First-principles data

solid HfF₄ (space group C2/c), etch reaction HfF4(s) + 4 HI(g) → HfI4(g) + 4 HF(g)
functional: HSE06-D3(BJ)//r2SCAN+rVV10
remark: only r2SCAN+rVV10 has a lab check's verdict
ΔE_overall per atom removed: 3.21 eV

ScF3(100) at its fivefold site, reaction Sc* + 3 F* + 3 Sn(acac)2(g) → Sc vacancy + Sc(acac)3(g) + 3 SnF(acac)(g) at a top Sc atom (originally bonded to 5 F), 1.62 nm² cell
functional: HSE06-D3(BJ)//r2SCAN+rVV10
remark: r2SCAN+rVV10 missed its lab check on which materials etch; the vacancy's form may be peculiar to r2SCAN+rVV10
ΔE_overall per atom removed: 3.81 eV

a-HfF₄, reaction Hf* + 4 F* + 2 C2H6(g) → Hf vacancy + HfF2(C2H5)2(g) + 2 HF(g) at a top Hf atom (originally bonded to 6 F), simulation cell with a 1.39 nm² cross-section parallel to the surface
functional: ωB97M-V//r2SCAN+rVV10
remark: r2SCAN+rVV10 missed its lab check on which materials etch; one site of one small amorphous model
ΔE_overall per atom removed: 7.80 eV

(001) SnF₄, reaction Sn* + 4 F* + SiH4(g) → Sn vacancy + SnHF3(g) + SiH3F(g) at a top Sn atom (originally bonded to 6 F), simulation cell with a 1.65 nm² cross-section parallel to the surface
functional: ωB97M-V//r2SCAN+rVV10
remark: r2SCAN+rVV10 missed its lab check on which materials etch
ΔE_overall per atom removed: 3.19 eV

fluorinated wurtzite ZnO(10-10), with 11.9 F per nm², reaction Zn* + 2 F* + 2 Hhfac(g) → Zn vacancy + Zn(hfac)2(g) + 2 HF(g) at a top Zn atom (originally bonded to 4 F and 1 O), 1.34 nm² cell
functional: rev-vdW-DF2//r2SCAN+rVV10
remark: r2SCAN+rVV10 missed its lab check on which materials etch; a structure isn't fully relaxed; the surface is metastable, as it has a lower form
ΔE_overall per atom removed: 1.21 eV

YF3(010), reaction Y* + 3 F* + C2H6(g) → Y vacancy + YF2(C2H5)(g) + HF(g) at a top Y atom (originally bonded to 8 F), 1.66 nm² cell
functional: HSE06-D3(BJ)//r2SCAN+rVV10
remark: r2SCAN+rVV10 missed its lab check on which materials etch
ΔE_overall per atom removed: 8.58 eV

α-AlF3(01-12) at its fivefold site, reaction Al* + 3 F* + 3 HCl(g) → Al vacancy + AlCl3(g) + 3 HF(g) at a top Al atom (originally bonded to 5 F), 1.92 nm² cell
functional: r2SCAN+rVV10
remark: this method missed its lab check on which materials etch
ΔE_overall per atom removed: 6.37 eV

(110) CuI, reaction Cu* + I* + TMEDA(g) → Cu vacancy + CuI(TMEDA)(g) (TMEDA = tetramethylethylenediamine) at a top Cu atom (originally bonded to 3 I), simulation cell with a 1.52 nm² cross-section parallel to the surface
functional: RPBE//r2SCAN+rVV10
remark: not checked against measurements; includes a rearrangement of the surface; the vacancy's form may be peculiar to r2SCAN+rVV10
ΔE_overall per atom removed: 0.34 eV